crystal & system & method & remark & electric quadrupole coupling constant C_Q of the O-17 nucleus [MHz] \\
\hline
amorphous InGaZnO4 & O atom (bonded to 1 Ga and 2 Zn; 3.93 Å from the defect) at interstitial H (charge -1; as H on metal; nearest metals Zn at 1.7 Å, Zn at 1.7 Å, Ga at 2.8 Å, Zn at 3.4 Å and Ga at 3.5 Å) & LAK on r2SCAN geometries & such values missed their lab check; a learned potential made the glass; usually not the lowest form at this charge; includes a lasting rearrangement of the glass & 4.08 \\